First-principles data

Calculations on Ag$_{2}$BaSiTeSe$_{3}$ (Cm) with r2SCAN+rVV10 yield a distance to the convex hull of 46 meV per atom, an E$_{coh}$ per atom of 3.83 eV per atom, a density ρ of 5.71 g/cm^3 and a heat of formation with spin-orbit effects included of -0.827 eV per atom. Calculations on ZrMgNa$_{2}$Se$_{4}$ (P2/m) with r2SCAN with spin–orbit coupling yield a r2SCAN+SOC band gap of 0.90 eV. With r2SCAN, we obtain for FeMnCr (I4mm) a density of states at the Fermi level of 0.42 per eV per atom. Calculations on In$_{4}$MnCdS$_{8}$ (P$\bar{4}$) with r2SCAN+rVV10 shifted to the HSE06 gap yield a n$_{o}$(589 nm) of 2.48 and a real part of the refractive index for E ∥ c at 589 nm of 2.46.